Calculated properties

When the gas-phase oxidative addition Ru(Me-amd)2(CO) + CH4 → RuH(Me-amd)2(CH3)(CO) (Me-amd: N,N'-dimethylacetamidinate) is calculated with ωB97X-D3(BJ) (remark: a species has a lower, rearranged form; the path may end in a higher isomer of the product), the Hirshfeld atomic charge q(Ru) in the product is 0.48 e.